Calculated properties

compound & symmetry & system & functional & remark & smallest-magnitude principal value of the ¹¹¹Cd hyperfine tensor [MHz] & middle-magnitude eigenvalue of the ¹¹¹Cd hyperfine tensor A [MHz] & principal component of the ¹¹¹Cd A tensor largest in absolute value [MHz] \\
\hline
alpha-quartz silica & P3$_{2}$21 & $\mathrm{Cd_{Si}}$, charge +2, spin 2, about C2 symmetry, nucleus: Cd with 4 O at 2.12 to 2.13 Å, part of the defect, 2.12 Å from the atom with the most spin & HSE06 hybrid DFT & a lower, rearranged state exists; the ground state is unsure; the isotropic part lacks core polarization & 110 & 115 & 121 \\